potassium tetracyanocadmate (K$_2$Cd(CN)$_4$) (space group Fd$\bar{3}$m)
functional: r²SCAN+D4
bulk elastic modulus: 18 GPa

diamond-cubic Ge (space group Fd-3m)
functional: BEEF-vdW
TO(Γ) frequency: 270 cm⁻¹
long-wavelength LO phonon frequency ω$_{LO}$: 270 cm⁻¹
experiment: zone-centre TO phonon 37.3 meV (zone-centre optical phonon), zone-centre LO phonon 301 cm⁻¹ (diamond, 298 K)